formula & space group & system & functional & remark & result \\
\hline
Cd$_4$Ag & I4/m & - & PET-MAD-S 1.6 (machine-learned potential) & - & volume 20.1 Å3/atom \\
Sr$_2$H$_2$O$_2$ClBr & P3m1 & - & LDA & - & hole effective mass (harmonic mean over directions) 1.224 m_0 \\
CdHgC$_2$N$_4$ & R-3m & 1 + 1 superlattice & GGA-PBEsol & - & electron effective mass m* 0.64 m_0 \\
CoNiPt$_2$ & Pmmm & 1 + 1 superlattice & PET-OMat-S (machine-learned potential) & - & volume 13.4 Å3/atom \\
InGaSe2 & - & sheet, two layers, turned 180°, Se over Se & rev-vdW-DF2 & - & bilayer binding energy 0.158 J/m² \\
MgLaGa$_4$ & F-43m & - & GGA-PBEsol & - & formation energy per atom -0.31 eV per atom \\
WV$_2$Re$_2$Al & Imm2 & 1 + 1 superlattice & r²SCAN & - & electronic DOS in a window of about ±0.4 eV centered on the Fermi energy 0.577 states/eV per atom \\
Pt$_2$Co & I4/mmm & - & HSE & doubtful: it includes the strain energy of another functional's geometry & formation energy per atom -0.40 eV per atom \\
PdPbS & Pca2$_1$ & - & GGA-PBEsol & - & formation energy per atom -0.38 eV per atom \\
ZrPtCuIn & P4$_2$/mmc & - & MACE-MPA-0 (machine-learned potential) & - & polycrystalline shear modulus in the Voigt-Reuss-Hill approximation 39.78 GPa; VRH Young's modulus 108.9 GPa; C$_{11}$ 206.3 GPa; C$_{12}$ 76.21 GPa; C$_{13}$ 129.2 GPa; C$_{33}$ 161.9 GPa \\
Li$_2$TaNbFe$_2$Sn$_2$ & Pmn2$_1$ & 2 + 2 superlattice & GGA-PBEsol & - & formation energy per atom -0.25 eV per atom \\
AgAsS & Pnma & - & PET-OMAD-S (machine-learned potential) & - & volume 22.8 Å3/atom \\
VAu$_2$ & Immm & - & LDA & doubtful: it includes the strain energy of another functional's geometry & formation energy per atom 0.02 eV per atom \\
Hf$_4$PdCu & Cmmm & - & MACE-MPA-0 (machine-learned potential) & - & polycrystalline shear modulus in the Voigt-Reuss-Hill approximation 57.66 GPa; VRH Young's modulus 150.8 GPa; Poisson's ratio from the Hill-averaged bulk and shear moduli 0.308; polycrystalline longitudinal sound velocity 4.041 km s⁻¹; v$_t$ (polycrystal) 2.128 km s⁻¹; Debye temperature from elastic constants 264.5 K \\
Ag$_2$SnP$_2$ & P-3m1 & - & r²SCAN & - & volume 19.6 Å3/atom \\
Ti4Cu3Ni3 & Cmmm & 1 + 1 superlattice & GGA-PBEsol & - & electronic DOS in a window of about ±0.4 eV centered on the Fermi energy 0.887 states/eV per atom; DOS spin polarization near E$_F$ 4.36 %; largest local spin magnetic moment μ$_{spin}$ 0.272 Bohr magnetons \\